Simulation summary

r2SCAN+rVV10 run on Ba3 O1 Sb4 (P21/c) finished: shear modulus G = 13.6 GPa, Young's modulus of elasticity = 35.5 GPa, lateral contraction ratio ν = 0.30, crystal density = 5.63 g/cm^3, inverse volume compressibility = 29.4 GPa, A^U = 0.37
r2SCAN meta-GGA run on Pd5SbTe (P4/mmm) finished: shear modulus G = 24.0 GPa, Young's modulus of elasticity = 67.9 GPa, lateral contraction ratio ν = 0.41, crystal density = 10.4 g/cm^3, inverse volume compressibility = 131 GPa, A^U = 5.1
r2SCAN meta-GGA run on La8PtAu2 (C2/m) finished: shear modulus G = 15.3 GPa, Young's modulus of elasticity = 40.8 GPa, lateral contraction ratio ν = 0.34, crystal density = 8.32 g/cm^3, inverse volume compressibility = 41.2 GPa, A^U = 0.83
r2SCAN+U+rVV10 run on C2H7MnO8P (P21/c) finished: shear modulus G = 21.9 GPa, Young's modulus of elasticity = 56.2 GPa, lateral contraction ratio ν = 0.28, crystal density = 2.47 g/cm^3, inverse volume compressibility = 39.1 GPa, A^U = 0.92
r2SCAN meta-GGA run on Pd1 Pt2 (I4/mmm) finished: shear modulus G = 60.3 GPa, Young's modulus of elasticity = 167 GPa, lateral contraction ratio ν = 0.38, crystal density = 18.1 g/cm^3, inverse volume compressibility = 232 GPa, A^U = 0.54
r2SCAN meta-GGA run on cubic perovskite RbCaH3 finished: shear modulus G = 20.7 GPa, Young's modulus of elasticity = 48.9 GPa, lateral contraction ratio ν = 0.18, crystal density = 2.32 g/cm^3, inverse volume compressibility = 25.8 GPa, A^U = 0.03
r2SCAN meta-GGA run on Fe2 Rh1 V1 (P4/mmm) finished: shear modulus G = 54.2 GPa, Young's modulus of elasticity = 148 GPa, lateral contraction ratio ν = 0.36, crystal density = 8.60 g/cm^3, inverse volume compressibility = 179 GPa, A^U = 2.6
r2SCAN meta-GGA run on Ag3 Y4 Zn1 (P4/mmm) finished: shear modulus G = 32.5 GPa, Young's modulus of elasticity = 84.6 GPa, lateral contraction ratio ν = 0.30, crystal density = 6.57 g/cm^3, inverse volume compressibility = 70.5 GPa, A^U = 0.14